{"formula": "PaU2O6", "sg": "Immm, no. 71", "xc": "r²SCAN+U", "energy of formation [eV/atom]": -3.80}
{"formula": "ZrZnGe", "sg": "Pnma", "xc": "r2SCAN", "energy of formation [eV/atom]": -0.58}
{"formula": "Y2Ir2Si", "sg": "C2/c, no. 15", "xc": "r2SCAN", "energy of formation [eV/atom]": -1.04}
{"formula": "RbCu2AuS2", "sg": "C2/m, no. 12", "xc": "r²SCAN+rVV10", "energy of formation [eV/atom]": -0.55}
{"formula": "Mg2NiAs2", "sg": "P6_3/mmc, no. 194", "xc": "r2SCAN", "energy of formation [eV/atom]": -0.49}
{"formula": "Sc2Cu3Ga5", "sg": "Cmc2_1, no. 36", "xc": "r2SCAN", "energy of formation [eV/atom]": -0.42}
{"formula": "Y2Al3", "sg": "Immm, no. 71", "xc": "r2SCAN", "energy of formation [eV/atom]": -0.47}
{"formula": "Ta6MnFe", "sg": "I4/mmm", "xc": "r2SCAN", "energy of formation [eV/atom]": -0.01}
{"formula": "C18H26Mo4N6O14", "sg": "P-1, no. 2", "xc": "r²SCAN+rVV10", "energy of formation [eV/atom]": -0.62}
{"formula": "FeNi2Cu", "sg": "Pmmm, no. 47", "xc": "r2SCAN", "energy of formation [eV/atom]": -0.04}
{"formula": "Na3(H2SO4)(HSO4)3", "sg": "P1", "xc": "r2SCAN", "energy of formation [eV/atom]": -1.51}
{"formula": "LaY3Se4", "sg": "Pm-3m, no. 221", "xc": "r²SCAN+rVV10", "energy of formation [eV/atom]": -2.06}
{"formula": "TlNpCl6", "sg": "P-31c, no. 163", "xc": "r²SCAN+U", "energy of formation [eV/atom]": -1.59}
{"formula": "Ag5Au4Ga", "sg": "P-1, no. 2", "xc": "r2SCAN", "energy of formation [eV/atom]": -0.07}
{"formula": "CsRb2PdF5", "sg": "P4/mbm", "xc": "r2SCAN", "energy of formation [eV/atom]": -2.50}
{"formula": "Ti3TaC2As2", "sg": "P3m1, no. 156", "xc": "r2SCAN", "energy of formation [eV/atom]": -0.95}